Calculated properties

According to HISS + one-dimensional multiphonon theory with HSE06 coupling, a substitutional Se impurity at the O site (Se_{O}) in InGaZnO4 (indium gallium zinc oxide) [P2/m] (ordered cation arrangement, at the O site with 2 Ga and 2 Zn nearest neighbours, mean distance 2.03 Å, net magnetization 1 μB in charge state +1 and 0 μB in charge state 0, metastable structure in charge state 0) (remark: one charge is never the lowest (negative U); depends on where the coupling is taken; such values missed their lab check badly, and real capture can be far faster) has a direct multiphonon capture cross-section at 300 K (hole capture at charge 0) of 1.9e-17 cm².

According to DFT (r2SCAN), the fcc Cu(111)/hcp Re(0001)/fcc Cu(111) heterostructure with an Re thickness of 4 atomic planes (stack listed bottom to top, 16:13:16 surface unit cells, maximum strain 1.1%, twist between close-packed rows of successive crystals 14° then 14°, leads aligned) (remark: this method missed its lab check; an idealized interface) has a work of adhesion (between the Re and the upper Cu) of 3.29 J/m².

According to r2SCAN+rVV10//rev-vdW-DF2, AlCl2 adsorbed on CoAl(110) exposing both Al and Co atoms (remark: the same calculation in rev-vdW-DF2 missed its lab check; the slab's lower magnetic state isn't used) has a formation energy (against Al(s), HCl(g) and H2(g)) of -4.11 eV.

At the DFT (r2SCAN) level, a substitutional Mo impurity at the Ga site (Mo_{Ga}) in GaP (gallium(III) phosphide) (remark: the spin is unsure) shows a unpaired electrons (charge +1) of 2, a unpaired electrons (charge 0) of 1, a unpaired electrons (charge -1) of 0.0, a local moment on the Mo atom (charge +1, in its PAW sphere) of 1.59 μB and a local moment on the Mo atom (charge 0, in its PAW sphere) of 0.79 μB.

According to DFT (PBEsol), wurtzite-type AlN containing Si at 6.25% of cation sites and charge-balancing cation vacancies at 2.08% of cation sites ((0001) film, -1% epitaxial strain, one Al44Si3N48 SQS supercell, single-domain state) (remark: not checked against measurements) has a piezoelectric constant e33 of 1.41 C/m², a piezoelectric constant e31 of -0.67 C/m², a piezoelectric constant e15 of -0.42 C/m² and a piezoelectric constant e31,f of a clamped film of -1.07 C/m².

At the RPBE//rev-vdW-DF2 level, the reaction AlH3(N(CH3)3)* → AlH3* + N(CH3)3* on Ru(0001) precovered with 13.8 Al per nm² (surface cell area 1.02 nm²) (remark: an adsorbed state may be short-lived; the surface itself rearranges; no saddle, as the path falls straight to the products) shows an energy of the proposed path's top above the adsorbed reactant of 0.15 eV.

According to DFT (PBEsol), H segregated to the coincidence interface between Ru(0001) and O-terminated alpha-quartz SiO2(0001) (1 solute per 0.82 nm², 13:4 surface unit cell match, twist angle 13.9°, SiO2 strain -0.9% and -0.9%) (remark: the same calculation in r2SCAN missed its lab check; an idealized interface, with no sites tried inside the SiO2; the fracture surfaces are metastable; the bare oxygen-rich face may have a lower form) has a Rice-Wang change in the work of separation per solute atom (negative if embrittling) (solute on the Ru fracture surface) of -0.22 eV.

According to LAK on r2SCAN geometries, an O atom (bonded to 2 In and 1 Ga; 2.72 Å from the defect) at an O vacancy (charge 0; the missing O was bonded to 2 In and 1 Ga; nearest metals Ga at 1.5 Å, In at 1.7 Å, In at 2.7 Å, Ga at 3.1 Å and Ga at 3.2 Å) in indium gallium oxide (amorphous, 1 In per 1 Ga) (remark: such values missed their lab check; a learned potential made the glass; the sign means little, as η is near 1) has a quadrupole coupling C_Q of ¹⁷O of -4.75 MHz.

According to scalar-relativistic CCSD(T), an isolated pair of neutral N and Co atoms (lowest electronic state found, spin-unrestricted) (remark: unlike r2SCAN's) has a net number of unpaired spins (1.2 Å apart) of 0.00, a net number of unpaired spins (1.3 Å apart) of 0.00 and a net number of unpaired spins (1.4 Å apart) of 0.00.

According to r2SCAN with semicore states, an In atom (bonded to 5 O at 2.05 to 2.19 Å) in In-Ga-Zn oxide (amorphous, 1:3:6 metal atomic ratio) (pristine, quenched model 3) (remark: such values missed their lab check, which had only other elements; a learned potential made the glass) has a quadrupole coupling C_Q of ¹¹⁵In of 146 MHz.

According to r2SCAN+rVV10, MoCl5 adsorbed on a full inhibitor layer of 3-hexyne (bound by hexyne → C6H9* + ½ H2; 2.7 per nm²) on bare Cu(111) (1.48 nm² cell) (remark: not checked against measurements) has a molecular adsorption energy (negative if bound) of -2.06 eV.

According to PBEsol ΔSCF on r2SCAN+rVV10 geometries, a C atom (bonded to 3 H and N; one of 4 alike) of gaseous tetrakis(ethylmethylamido)zirconium (Zr(NEtMe)4) (free molecule) (remark: its lab check passed, but lacked some of these elements) has a core-level C 1s binding energy (from the vacuum level, calibrated to one measured line) of 290.69 eV and a core-level C 1s binding-energy shift (relative to C bonded to 4 H in gaseous CH4) of -0.15 eV.

According to collision-limit rate theory on PBE0-D3(BJ)//ωB97X-D3(BJ), the bimolecular gas-phase exchange ZrF4 + Al(C2H5)3 → Zr(C2H5)F3 + Al(C2H5)2F (remark: not checked against measurements; no saddle was found, and the real rate may be far lower; the pair may be trapped as a complex) has a log10 of an upper bound on the rate constant in cm³ molecule⁻¹ s⁻¹ (100 °C, high-pressure limit) of -10.1, a log10 of an upper bound on the rate constant in cm³ molecule⁻¹ s⁻¹ (200 °C, high-pressure limit) of -9.8, a log10 of an upper bound on the rate constant in cm³ molecule⁻¹ s⁻¹ (300 °C, high-pressure limit) of -9.6 and a log10 of an upper bound on the rate constant in cm³ molecule⁻¹ s⁻¹ (400 °C, high-pressure limit) of -9.6.

At the r2SCAN+rVV10 level, a C atom (in C8H8O2Ru; bonded to 2 H and 2 C; one of 2 alike) of reacted tricarbonyl(1,3-cyclohexadiene)ruthenium (split into C8H8O2Ru (on Mo and O) and CO (on Mo)) on Mo(110) with half a monolayer of O adsorbed at three-fold hollows in a (2×1) pattern (coverage 0.89 × 10¹⁴ cm⁻²) (remark: other products may be lower) shows a shortest bond length C-H of 1.09 Å, a longest bond length C-H of 1.10 Å, a shortest bond length C-C of 1.51 Å, a longest bond length C-C of 1.54 Å and a height above the adsorbate-free surface's top heavy atom of 3.0 Å.

At the CCSD(T)//ωB97X-D3(BJ) level, the loss of Cl⁻ from IrFCl2 on gas-phase electron attachment to leave neutral IrFCl (remark: not checked against measurements) shows a thermochemical threshold energy at 0 K of -1.09 eV.

According to DFT (r2SCAN), a W interstitial (W_{i}) in corundum-type gallia has a Bader charge of the W atom (defect charge +6) of 3.13 e, a Bader charge of the W atom (defect charge +5) of 2.76 e, a Bader charge of the W atom (defect charge +4) of 2.42 e, a Bader charge of the W atom (defect charge +3) of 2.11 e and a Bader charge of the W atom (defect charge +2) of 1.65 e.

According to r2SCAN-D4//ωB97X-D3(BJ), the unimolecular decomposition of GaH2(AsH3)(g) to GaH(AsH3)(g) and H(g) (remark: not checked against measurements) has a bond dissociation energy at 0 K of 2.04 eV.

According to rev-vdW-DF2, NHNH/β-Mo2N(001) (mixed Mo/N termination) (remark: this method missed its lab check) has an adsorption energy (negative if bound) of -3.62 eV and a formation energy (against NH3(g) and H2(g)) of -0.37 eV.

According to DFT (PBEsol), wurtzite-structure Al0.67Sc0.33N with 8.33% of its cation sites occupied by Y (ε = -1% (biaxial), (0001) film, Al28Sc16Y4N48 SQS supercell, collective wurtzite-to-wurtzite inversion via the layered-hexagonal geometry) (remark: the same calculation in r2SCAN+rVV10 missed its lab check; real films switch at far lower fields) has an intrinsic coercive field from the path's steepest slope (forward) of 22.3 MV/cm and an intrinsic coercive field from the path's steepest slope (backward) of 22.4 MV/cm.

According to RPBE on r2SCAN geometries, Ag_Ru in a-Ru37Ta37N26 (average over sites) (remark: not checked against measurements; a learned potential made the glass; only 2 sites gave a value) has a substitution energy (against bulk Ag and bulk Ru) of 1.29 eV.

According to rev-vdW-DF2, Cl atom transfer from adsorbed AlCl2F to the Al-terminated Al3Ta(110) surface, leaving AlClF* (remark: this method puts whole depositions too far uphill) has a reaction energy (each species adsorbed separately) of 0.58 eV.

According to HSE06 (partly with r2SCAN force constants) + T-matrix and Boltzmann transport, a W interstitial (W_{i}) in AlN (aluminium nitride) (neutral defect, directionally averaged) (remark: the same calculation in r2SCAN missed its lab check; rough, as it's largely extrapolated to long waves; from a small supercell, whose images affect the defect strongly) has a lattice thermal conductivity at 300 K (1e21 defects/cm³) of 21.2 W/(m K).

At the HISS + transition-state theory with a kT/h prefactor level, a regular Si-N bond near the interface of Si2N2O on Si(001) (2.2 Å into the amorphous Si2N2O from interface 1, total charge 0, reaction: Si-N + HF → Si-F + H-N) (remark: one path at one site in one model; the bonds that change differ from those named; may include a change elsewhere in the stack; more than one step, with one saddle converged; not checked against measurements) shows a log10 of the zero-point-corrected forward rate per second (at 125 °C) of 5.8, a log10 of the zero-point-corrected forward rate per second (at 400 °C) of 8.9, a log10 of the zero-point-corrected reverse rate per second (at 125 °C) of -19.7 and a log10 of the zero-point-corrected reverse rate per second (at 400 °C) of -6.1.

At the rev-vdW-DF2 on r2SCAN+rVV10 geometries level, single Sb atom on a freestanding h-BN sheet, one layer thick, with one B atom removed (remark: the same calculation in r2SCAN+rVV10 missed its lab check; the top is a crossing of two electronic states) shows an energy relative to the free atom (at the transition state for passing through) of -2.18 eV and an energy relative to an adatom on the pristine sheet (at the transition state for passing through) of -2.01 eV.